Calculations on NiCuAl<sub>2</sub> (#123) with DFT-LDA (remark: doubtful: it includes the strain energy of another functional's geometry) yield a formation energy of -0.48 eV atom⁻¹.
Calculations on the (11-20) face of ZnSiN<sub>2</sub> (#166) (d<sub>slab</sub> = 4.2 Å) with RPBE yield a WF of 4.04 eV.
Calculations on N substituting for Ge in SiGe (Pnma) (1 in 16) with HSE03 (remark: doubtful) yield a net spin magnetisation per cell of 0.417 μB and a maximum local spin moment of 0.031 μB.
With hybrid DFT (HSE06), we obtain for Sc<sub>4</sub>AlInN<sub>6</sub> (#65) a computed lowest direct band-gap energy E<sub>dir</sub> of 1.581 eV.
With DFT (PBE), we obtain for the (010) face of ordered Hf<sub>0.5</sub>Zr<sub>0.5</sub>O<sub>2</sub> (#11) (d<sub>slab</sub> = 7.1 Å) a computed lowest direct band-gap energy E<sub>dir</sub> of 3.618 eV.
With DFT (PBEsol), we obtain for MgZnNF (#187) a length of lattice vector a of 3.510 angstrom, a lattice parameter c of 4.460 angstrom, a density of 4.282 g/cm³, a mean NN distance of 2.027 angstrom and a minimum nearest-neighbour distance of 2.027 angstrom.
Calculations on PtHg<sub>2</sub>GaPb<sub>2</sub> (#166) with SevenNet-0 (machine-learned potential) (remark: doubtful: it relaxed to a cell whose proportions differ from the given one's by over 8%) yield a G<sub>VRH</sub> of 6.03 GPa, an E<sub>VRH</sub> of 17.14 GPa, a stiffness matrix element C11 of 48.88 GPa, a stiffness matrix element C12 of 35.04 GPa, a stiffness matrix element C13 of 32.88 GPa and a stiffness matrix element C33 of 35.08 GPa.
With DFT (PBE), we obtain for the (100) face of Zn<sub>3</sub>O<sub>2</sub>S (#44) (d<sub>slab</sub> = 3.5 Å) an EA of 3.70 eV.
Calculations on neutral interstitial lithium (Li<sub>i</sub>) in rock salt SnTe (32-atom supercell, Te-rich conditions) with DFT (PBE) (remark: doubtful: it includes the strain energy of another functional's geometry) yield a ΔE<sub>f</sub> of 0.14 eV.
With hybrid DFT (HSE06), we obtain for a 2D sheet of W<sub>3</sub>Se<sub>5</sub>S (remark: doubtful) an EA of 3.22 eV.
Calculations on Sn<sub>3</sub>CdZnSe<sub>5</sub> (#8) with DFT (PBE) (remark: doubtful: the gap is so narrow that the bands may be crossed or inverted) yield a computed band gap of 0.09 eV.
With DFT (PBE), we obtain for the (100) face of TaNbAsP (#44) (d<sub>slab</sub> = 5.0 Å) a WF of 4.75 eV.
With rev-vdW-DF2, we obtain for Ga substituting for Ge (site 2 of 2) in ScGe2SbSe5 (P3m1) (25% Ga) a length of lattice vector a of 3.942 angstrom, a lattice parameter c of 16.01 angstrom, a mean dopant-site bond length (CN = 6) of 2.825 angstrom and a change in average atomic volume of -0.752 %.
With DFT (PBEsol), we obtain for the (100) face of GdFe<sub>2</sub>Ge<sub>2</sub> (#139) (d<sub>slab</sub> = 6.0 Å) a computed band gap of 0.00 eV.
Calculations on the (100) face of AlSb (#63) (d<sub>slab</sub> = 10.9 Å) with DFT (r2SCAN) yield a WF of 4.69 eV. Experiment gives AlSb (zincblende, F-43m) a work function of 4.86 eV.
With DFT (r2SCAN), we obtain for the (10-10) face of wurtzite InSb (#186) (d<sub>slab</sub> = 11.9 Å) a mean NN distance of 2.810 angstrom, a z<sub>max</sub> − z<sub>min</sub> of the slab's atomic positions of 10.00 angstrom and a minimum nearest-neighbour distance of 2.757 angstrom.